Computed values

Compound & Space group & Case & Method & Remark & Effective carrier density derived from the magnitude of the averaged Hall coefficient at 295 K [×10²² cm⁻³] & μ_H(295 K) per nm of mean free path [cm2/V·s] \\
\hline
AlNi8Lu3 & P63/mmc, no. 194 & r2SCAN structure & PBEsol + Boltzmann transport with a constant mean free path & the same calculation in r2SCAN missed its lab check & 1.66 & 1.90 \\